Simulation summary

Calculations on Sc₅Al₃ [P4/mmm] with DFT-PBEsol yield a formation energy of -0.36 eV per atom.
With PET-MAD-S 1.6 (machine-learned potential), we obtain for Ta₇Nb [I4/mmm] a formation energy of 0.00 eV per atom.
With rev-vdW-DF2, we obtain for MoPt₂Se₅Te [Cm] a formation energy of -0.28 eV per atom.
Calculations on Mg₂Ir₂Li₃Zn [C222] with DFT (r2SCAN) yield a formation energy of -0.21 eV per atom.
Calculations on a two-dimensional (2D) nanosheet of CoPt₃Se₈ [R3̄m] (layer count 1) with rVV10 yield a formation energy of -0.16 eV per atom.
With DFT-PBEsol, we obtain for Ti₃NiAgAl [I4/mmm] a formation energy of -0.20 eV per atom.
With hybrid DFT (HSE06), we obtain for TiTaZnC [R3m] (remark: doubtful: it includes the strain energy of another functional's geometry) a formation energy of -0.56 eV per atom.
With hybrid DFT (HSE06), we obtain for Ta₂Mo₄C₅ [P1] (remark: doubtful: it includes the strain energy of another functional's geometry) a formation energy of -0.25 eV per atom.
With hybrid DFT (HSE06), we obtain for IrRh₂In₃ [Cmmm] (remark: doubtful: it includes the strain energy of another functional's geometry) a formation energy of -0.52 eV per atom.
With SevenNet-0 (machine-learned potential), we obtain for Lu2Au2Sn [P42/mnm] a formation energy of -0.83 eV per atom.
Calculations on AuCu3 [I4/mmm] with DFT (r2SCAN) yield a formation energy of -0.04 eV per atom. In experiments on AuCu3 (L12, Pm-3m), the formation enthalpy is -26.8 kJ/mol.
Calculations on Ti3VS8 [Immm] with MS-PBEl (remark: doubtful: it includes the strain energy of another functional's geometry) yield a formation energy of -1.03 eV per atom.
Calculations on GeSeTe [P2₁/m] with optPBE-vdW (remark: doubtful: it includes the strain energy of another functional's geometry) yield a formation energy of -0.08 eV per atom.
With DFT-PBEsol, we obtain for Y₂Sc₄Ge₃O₂ [I4/mmm] a formation energy of -1.75 eV per atom.
Calculations on Sc₃BiS₆ [P2₁/m] with DFT-PBEsol yield a formation energy of -1.57 eV per atom.
Calculations on Zr2MoGe6 [C222] with DFT (LDA) (remark: doubtful: it includes the strain energy of another functional's geometry) yield a formation energy of -0.49 eV per atom.